Calculated properties

At the GGA-PBEsol level, BeHg3Se2Te2 (Cmm2) (remark: doubtful: the gap is so narrow that the bands may be crossed or inverted) shows a calculated band gap of 0.11 eV.

According to vdW-DF-C09, Fe2Ni4MgHgN2 (No. 139) has a calculated band gap of 0.00 eV.

According to r²SCAN, CuAg2Sn (No. 139) has a calculated band gap of 0.00 eV.

At the HSE06 level, TaNiCo (No. 194) (at the lattice parameters of TaIrCo) shows a calculated band gap of 0.00 eV.